DFT results

DFT (r2SCAN) run on LiYb₄AuO₈ (Cmmm, No. 65) finished: density of states effective mass for electrons = 15 m₀, conduction-band effective DOS at 300 K = 1.4e+21 cm⁻³, spacing of the two lowest conduction bands in the spin channel of the CBM = 0.00 eV, hole eff. mass = 3.1 m₀, density-of-states mass m_d* for holes = 6.8 m₀, hole effective density of states (Nv) at 300 K = 4.4e+20 cm⁻³
r²SCAN+rVV10 run on Na₂YNpTe₄ (P2/m, No. 10) finished: effective mass of electrons = 0.53 m₀
DFT (r2SCAN) run on Zr2PdZn6 (P-3m1) (remark: metallic, and in good metals electrons carry most of the heat) finished: K/μ = 3.16, longitudinal acoustic velocity = 4.63 km s⁻¹, S-wave velocity V_S = 2.18 km s⁻¹, average sound velocity = 2.46 km s⁻¹, Θ_D = 290 K, κ_L,min = 0.79 W/(m K)
DFT (r2SCAN) run on Ba₂InIrO₆ (Fm3̄m, No. 225) finished: reflectance at 450 nm = 20 %, reflectance at 550 nm = 19 %, reflectance at 633 nm = 23 %, reflectance at 650 nm = 22 %